Simulation summary

| compound | symmetry | case | method | result |
|---|---|---|---|---|
| CsPO2 | P3121 | - | PBEsol | bulk modulus 14 GPa |
| CuNi2In | I-4m2 | - | SevenNet-l3i5 (machine-learned potential) | volume 13.4 Å3/atom |
| La2OsRhSi4 | Amm2 | -2% uniaxial deformation along [100] | r²SCAN | a 4.051 Å; lattice parameter b 4.308 Å; c-axis lattice parameter 17.36 Å; density ρ 7.489 g/cm³; mean nearest-neighbour (NN) spacing 2.566 Å; min. Os–1NN distance 2.350 Å |
| CdTlSbS | R3m | - | BEEF-vdW | DOS within ~0.2 eV of E_F 0.084 states/eV per atom |